With mBJ, we obtain for ordered Sn0.5Si0.5O2 in P2, monoclinic a theoretical band gap of 4.17 eV.

Calculations on C5Si7 in Cm with RPBE yield a density of states within about 0.4 eV of the Fermi level of 0.096 states/eV per atom.

With LDA, we obtain for L12 LaPd3 in Pm-3m, cubic a density of states within about 0.2 eV of the Fermi level of 0.229 states/eV per atom, a mean Fermi velocity of 7.683 10⁵ m/s, a shear modulus (Hill average) of 58.02 GPa, a Young's modulus (Hill average) of 153.6 GPa, an elastic constant C11 of 214.1 GPa and an elastic constant C12 of 111.1 GPa.

Calculations on a sheet of CoCl2 (+2.4% biaxial strain in its plane) with r2SCAN (remark: without LO-TO splitting) yield a highest zone-center phonon of 251 cm⁻¹.